First-principles data

Within DD-PBE0 on HSE06 geometries, a substitutional nitrogen impurity at the oxygen site (N_O) in bixbyite indium sesquioxide (charge +3, spin 1, about C1 symmetry, nucleus: In with 5 O at 2.09 to 2.19 Å, 3.43 Å from the atom with the most spin) (remark: the isotropic part lacks core polarization) is found to have an isotropic ¹¹⁵In hyperfine coupling a of -6.86 MHz and an axial ¹¹⁵In hyperfine coupling b (A∥ = a + 2b) of 2.15 MHz. A substitutional selenium impurity at the oxygen site (Se_O) in indium gallium zinc oxide (P2/m) (Ga and Zn ordered in rows, charge +1, spin 1/2, on the O site with 2 Ga and 2 Zn at a mean 2.03 Å, about Cs symmetry, nucleus: In with 6 O at 2.12 to 2.27 Å, 3.44 Å from the atom with the most spin) was studied in PBEsol on HSE06 geometries (remark: this charge is never the stable one; the isotropic part lacks core polarization), where its isotropic ¹¹⁵In hyperfine coupling a equals -19.6 MHz and its axial ¹¹⁵In hyperfine coupling b (A∥ = a + 2b) equals -0.28 MHz.